Simulation summary

r²SCAN gives Hf8Si (I4/mmm) a density of states at the Fermi level with spin-orbit coupling of 0.96 per eV per atom and a cohesive energy per atom with spin-orbit coupling (SOC) of 5.96 eV atom⁻¹. r²SCAN predicts that Zr3TaCr8 (R3m) has a density of states at the Fermi level with spin-orbit coupling of 0.50 per eV per atom and a cohesive energy per atom with spin-orbit coupling (SOC) of 4.20 eV atom⁻¹. r²SCAN gives Pd6Cu2Au (Fmmm) a density of states at the Fermi level with spin-orbit coupling of 0.92 per eV per atom. r²SCAN+rVV10 gives Tl2CuCrSe4 (C2/c) a density of states at the Fermi level with spin-orbit coupling of 0.27 per eV per atom.